Simulation summary

compound  system  method  remark  result
amorphous In-Zn oxide (In:Zn = 1:2)  O atom (bonded to 3 In and 1 Zn at 2.04 to 2.21 Å), defect-free, quenched sample 1  LAK on r2SCAN geometries  such values missed their lab check; a learned potential made the glass  ¹⁷O quadrupole coupling constant (C_Q) 2.17 MHz
amorphous ternary oxide containing indium and zinc in a mole ratio of 2 to 1  O atom (bonded to 3 In and 1 Zn; 2.67 Å from the defect) at interstitial H (charge -1; as H on metal; nearest metals In at 1.8 Å, In at 2.1 Å, In at 2.7 Å, Zn at 3.1 Å and Zn at 3.4 Å)  LAK on r2SCAN geometries  such values missed their lab check; a learned potential made the glass; usually not the lowest form at this charge  ¹⁷O quadrupole coupling constant (C_Q) 2.75 MHz
amorphous ternary oxide containing indium and zinc in a mole ratio of 1 to 1  O atom (bonded to 1 In and 3 Zn; 3.02 Å from the defect) at an O vacancy (charge +2; the missing O was bonded to 1 In and 3 Zn; nearest metals Zn at 1.9 Å, In at 2.1 Å, Zn at 2.2 Å, Zn at 3.1 Å and Zn at 3.2 Å)  LAK on r2SCAN geometries  such values missed their lab check; a learned potential made the glass  ¹⁷O quadrupole coupling constant (C_Q) 1.41 MHz
amorphous ternary oxide containing indium and zinc in a mole ratio of 1 to 3  O atom (bonded to 2 In and 2 Zn at 2.05 to 2.24 Å), melt-quench model no. 3, without defects  r2SCAN with semicore states  such values missed their lab check; a learned potential made the glass  ¹⁷O quadrupole coupling constant (C_Q) 3.04 MHz
amorphous 2:1:1 indium-gallium-zinc oxide  O atom (bonded to 3 In and 1 Ga; 3.44 Å from the defect) at an O vacancy (charge 0; the missing O was bonded to 2 In and 2 Zn; nearest metals Zn at 1.6 Å, In at 1.9 Å, In at 2.2 Å, Zn at 2.4 Å and In at 3.5 Å)  r²SCAN  such values missed their lab check; a learned potential made the glass  ¹⁷O quadrupole coupling constant (C_Q) -3.53 MHz; asymmetry parameter of the nuclear quadrupole interaction 0.21
amorphous ternary oxide containing gallium and zinc in a mole ratio of 5 to 1  O atom (neighbours Ga at 1.85 Å (which has 4 O), Ga at 1.87 Å (4 O), Ga at 2.03 Å (4 O); 2.97 Å from the defect) at an O vacancy (charge +2; the missing O was bonded to 3 Ga and 1 Zn; nearest metals Ga at 1.9 Å, Zn at 2.4 Å, Ga at 2.4 Å, Ga at 2.5 Å and Ga at 3.2 Å)  LAK on r2SCAN geometries  such values missed their lab check; a learned potential made the glass  ¹⁷O quadrupole coupling constant (C_Q) 5.32 MHz; asymmetry parameter of the nuclear quadrupole interaction 0.04
melt-quenched amorphous InGaZnO4 (quench rate 3 K/ps)  O atom (bonded to 2 In and 1 Ga; to 1 In, 1 Ga and 1 Zn without the defect; 3.72 Å from the defect) at an O vacancy (charge 0; the missing O was bonded to 2 In and 1 Zn; nearest metals In at 1.8 Å, In at 1.9 Å, Zn at 2.0 Å, Ga at 3.0 Å and Zn at 3.4 Å)  HSE06 on r2SCAN geometries  such values missed their lab check; a learned potential made the glass  ¹⁷O quadrupole coupling constant (C_Q) 5.47 MHz
amorphous 1:3:6 indium-gallium-zinc oxide  O atom (bonded to 4 Zn at 1.91 to 2.09 Å), melt-quench model no. 4, without defects  r2SCAN with semicore states  such values missed their lab check; a learned potential made the glass  ¹⁷O quadrupole coupling constant (C_Q) 0.97 MHz